Calculated properties

According to PBE, CdCoO2 in R3m (remark: not the ground state) has a magnetic moment of 0.76 μB per atom.

According to PBE, CuCrS2 in R-3m (-3% strain applied along the [0001] axis) has a magnetic moment of 0.00 μB per atom.

According to PBE, Na5CoSO2 in P4/mmm (-0.5% biaxial strain in the (001) plane) has a magnetic moment of 0.22 μB per atom.

According to revPBE, CaSrRu2O6 in Imm2 has a magnetic moment of 0.37 μB per atom.

According to r2SCAN, MoMn3Ge4 in R3 has a magnetic moment of 1.00 μB per atom.

According to PBEsol, TiTaHfCo9 in P4mm has a magnetic moment of 0.10 μB per atom.

According to r2SCAN, fayalite (Fe2SiO4) has a magnetic moment of 0.00 μB per atom.

At the PBE level, HfTiV2O8 in Cmm2 (-2.4% strain applied along the [100] axis) shows a magnetic moment of 0.17 μB per atom.

According to LDA, Cs2TlVF6 in Fm-3m has a magnetic moment of 0.20 μB per atom.

According to rVV10, Pb2TiRuO6 in P4/mmm has a magnetic moment of 0.10 μB per atom.

At the PBEsol level, La2CoTi3O10 in I-4m2 shows a magnetic moment of 0.19 μB per atom.

According to PBEsol, BaSrRu2O6 in Imm2 has a magnetic moment of 0.33 μB per atom.

At the PBE level, HfVO4 in I-4m2 (started as I-4m2) shows a magnetic moment of 0.17 μB per atom.

At the r2SCAN+rVV10 level, rock-salt CrN in Fm-3m (remark: not the ground state) shows a magnetic moment of 1.46 μB per atom.

According to PBE, TiCo2Al in P4/mmm (+2% biaxial strain in the (001) plane, other dimensions held) has a magnetic moment of 0.26 μB per atom. Experimentally, unstrained TiCo2Al (L2_1, Fm-3m) has a saturation moment per atom of 0.175 μB.

At the PBEsol level, FePd in P63/mmc ([1-100], [0001] shear strain component = +3.6%) shows a magnetic moment of 1.57 μB per atom. Experiment gives unstrained FePd (disordered fcc, Fm-3m) a saturation moment per atom of 1.5 μB (298 K, atomically disordered).